Simulation summary

crystal & symmetry & functional & surface energy γ [J m-2] \\
\hline
(210)-oriented La$_3$NTe$_3$ surface & No. 62 & r2SCAN+rVV10 & 0.6 \\